{"formula": "La₂SrLiAsS₃", "sg": "Pmn2₁", "xc": "r2SCAN meta-GGA", "theoretical smallest direct band-gap energy Eg,dir [eV]": 0.72}
{"formula": "MgCN₂", "sg": "R3̄m", "xc": "r2SCAN meta-GGA", "G-modulus [GPa]": 31, "Young's modulus [GPa]": 84}
{"formula": "Pd₂MnCaO₆", "sg": "C2/m", "xc": "r²SCAN+U", "net spin moment [μB per atom]": 0.0}
{"formula": "AgPt₄NiCa₄", "sg": "Pmmm", "xc": "r2SCAN meta-GGA", "highest magnetic moment on any atom [Bohr magnetons]": 0.28, "μ_0M_s [T]": 0.01, "Fermi-level spin polarization magnitude [%]": 0.0, "lowest energy among non-FM spin configurations, referenced to FM [meV per magnetic atom]": 4.4}
{"formula": "BiTlCs₂F₆", "sg": "Fm3̄m", "xc": "HSE06 hybrid DFT", "theoretical electronic band gap [eV]": 3.9}
{"formula": "NiTi₄Sb₄", "sg": "C2/m", "xc": "r2SCAN meta-GGA", "net spin moment [μB per atom]": 0.0}
{"formula": "Be₄BaO₅", "sg": "C2/m", "xc": "r2SCAN meta-GGA", "formation energy from the elements [eV/atom]": -2.8}
{"formula": "Cs2Fe2O3Se", "sg": "P63mc", "xc": "r2SCAN meta-GGA", "net spin moment [μB per atom]": 0.0}
{"formula": "EuAsO4", "sg": "I41/amd", "xc": "HSE06+D3", "volumetric mass density [g/cm3]": 5.99}
{"formula": "FeK₃F₅", "sg": "C2/c", "xc": "r²SCAN+U", "remark": "the magnetic order is undecided", "net spin moment [μB per atom]": 0.4}
{"formula": "Li4Ag2F11", "sg": "P-1", "xc": "r2SCAN meta-GGA", "volumetric mass density [g/cm3]": 3.72, "formation energy with respect to competing phases [meV/atom]": 77, "atomization energy per atom [eV/atom]": 3.29}
{"formula": "RbLa3O5", "sg": "P63mc", "xc": "r2SCAN meta-GGA", "net spin moment [μB per atom]": 0.0}
{"formula": "VPtO₄", "sg": "I4₁md", "xc": "r²SCAN+rVV10", "highest magnetic moment on any atom [Bohr magnetons]": 0.83, "μ_0M_s [T]": 0.00, "lowest energy among non-FM spin configurations, referenced to FM [meV per magnetic atom]": -7}
{"formula": "CoF₄", "sg": "Cmce", "xc": "r²SCAN+U", "volumetric mass density [g/cm3]": 3.60}
{"formula": "MoRb₂Br₄", "sg": "P4/mmm", "xc": "r²SCAN+U", "theoretical smallest direct band-gap energy Eg,dir [eV]": 3.74}
{"formula": "Li4PbSb2", "sg": "R-3m", "xc": "HSE06 with spin-orbit coupling", "difference between the direct and fundamental band gaps (HSE06+SOC) [eV]": 0.00, "HSE06 band gap reduction due to spin-orbit coupling [eV]": 0.33}
{"formula": "NaC₄N₃", "sg": "Pmmn", "xc": "r2SCAN meta-GGA", "net spin moment [μB per atom]": 0.0}
{"formula": "AuRbSe₂", "sg": "C2/m", "xc": "HSE06 hybrid DFT", "theoretical electronic band gap [eV]": 0.6}
{"formula": "Pd₁₂ScCa₃Ge₂", "sg": "P2₁/m", "xc": "r2SCAN meta-GGA", "volumetric mass density [g/cm3]": 8.36, "formation energy with respect to competing phases [meV/atom]": 19, "density of states at the Fermi level [per eV per atom]": 0.26}
{"formula": "VUN₃", "sg": "Pnma", "xc": "r2SCAN meta-GGA", "G-modulus [GPa]": 120, "Young's modulus [GPa]": 310}
{"formula": "Rh₃Y₂Si₅", "sg": "C2/c", "xc": "r2SCAN meta-GGA", "average volume per atom [Å^3/atom]": 16}
{"formula": "antifluorite Li₂S", "xc": "r²SCANh", "formation energy from the elements [eV/atom]": -1.5, "lab value": "formation enthalpy = -441.4 kJ/mol, or -1.525 eV/atom (298.15 K)"}
{"formula": "ScCaAgTe₃", "sg": "Cmcm", "xc": "r²SCAN+rVV10", "volumetric mass density [g/cm3]": 5.79, "formation energy with respect to competing phases [meV/atom]": 61, "atomization energy per atom [eV/atom]": 4.05}
{"formula": "tetragonal WSi₂", "sg": "I4/mmm", "xc": "DFT (PBE)", "volumetric mass density [g/cm3]": 9.72, "formation energy with respect to competing phases [meV/atom]": -250, "atomization energy per atom [eV/atom]": 6.18, "density of states at the Fermi level [per eV per atom]": 0.08, "lab value": "density = 9.86 g/cm³"}